Calculated properties

Compound & Symmetry & System & Method & Remark & Result \\
\hline
InBr & Cmcm & +1% uniaxial strain along [100] & rev-vdW-DF2 & - & energy difference ΔE with respect to the unstrained lattice 0.113 meV atom⁻¹; uniaxial stress (+ tensile, − compressive) 0.135 GPa \\
Cu8 Hf1 Sc3 & R3m, no. 160 & on the lattice of Sc3HfIr8 & DFT-LDA & - & DOS near E_F (about ±0.4 eV) 0.940 states/eV per atom \\
WB4 & Immm & - & DFT (PBEsol) & - & enthalpy of formation -0.16 eV/atom \\
Al5BN3P3 & Cm & at 12 GPa & r2SCAN meta-GGA & - & volume per atom 12.0 Å3/atom \\
Mg1 O4 Si1 Zn1 & I2₁2₁2₁, no. 24 & - & MACE-MPA-0 (machine-learned potential) & - & volume per atom 11.8 Å3/atom \\
Se4 Sn1 V1 & - & sheet, -0.5% uniaxial strain in its plane, at right angles to a shortest lattice vector & DFT (PBEsol) & doubtful & spin polarization near the Fermi level 51.71 %; highest spin moment of any atom 0.850 μ_B \\
S2 Te1 Zn3 & P3m1, no. 156 & - & GLLB-SC & - & hole effective mass (harmonic mean over directions) 0.289 m₀ \\
Pt2GeSi & Pmc21 & +2% biaxial strain in the (001) plane, other dimensions held & revTPSS & - & DOS near E_F (about ±0.2 eV) 0.251 states/eV per atom \\
ordered Cd₀.₇₅Hg₀.₂₅Se₀.₂₅Te₀.₇₅ & R3m, no. 160 & - & PET-OMat-S (machine-learned potential) & - & enthalpy of formation -0.41 eV/atom \\
γ-CuI & - & started as Pc & vdW-DF-cx & doubtful: it includes the strain energy of another functional's geometry & relative energy vs. the sphalerite-type polymorph 0.20 meV atom⁻¹ \\
ordered W₀.₅Mo₀.₅Se₂ & P-6m2, no. 187 & -1% biaxial strain in the (0001) plane & GFN1-xTB (tight binding) & doubtful: it relaxed to a cell whose proportions differ from the given one's by over 8% & average electron effective mass 0.72 m₀ \\
GaAlO3 & Cm & +1.5% uniaxial strain along [100] & SevenNet-l3i5 (machine-learned potential) & - & volume per atom 10.4 Å3/atom \\